Computed values

When Rh(cyclo[C(CHCH₃)CHCHCHCH])(cod)* → Rh(cod)* + cyclo[C(CHCH₃)CHCHCHCH]* on Rh(111) (cod: 1,5-cyclooctadiene) is calculated with rev-vdW-DF2, the d(Rh–C) at the transition state for the bond being cleaved is 2.34 Å, the rigid-slab imaginary frequency at the first-order saddle point, given as a positive number is 152 cm^-1, the q_ads(TS), net Bader charge is -0.03 e and the E_ZPE(TS) − E_ZPE(IS) is -0.04 eV. We ran rev-vdW-DF2 on the reaction Rh(acac)(CO)* → Rh(CO)* + acac* on Al/Rh-terminated RhAl(110) (acac: acetylacetonate) and found that its d(Rh–C) at the transition state for the bond being cleaved is 3.37 Å, its rigid-slab imaginary frequency at the first-order saddle point, given as a positive number is 44 cm^-1, its q_ads(TS), net Bader charge is -1.77 e and its E_ZPE(TS) − E_ZPE(IS) is 0.01 eV.